We ran r²SCAN on Na₂AcYTe₂S₂ (space group P2/m, No. 10) and found that its mean S–neighbor distance (6 nearest neighbors) is 3.157 Å and its mean Te–neighbor distance (6 nearest neighbors) is 3.135 Å. We ran r²SCAN on SrPb4Se4S (space group Immm) and found that its mean S–neighbor distance (6 nearest neighbors) is 3.044 Å. We ran r2SCAN+D3(BJ) on Zr₃SeS₂H₃Cl₃ (space group Cm, No. 8) and found that its mean S–neighbor distance (6 nearest neighbors) is 2.599 Å and its mean Se–neighbor distance (6 nearest neighbors) is 2.706 Å. We ran r²SCAN on SrPb₄Se₂S₃ (space group Immm, No. 71) and found that its mean S–neighbor distance (6 nearest neighbors) is 3.021 Å.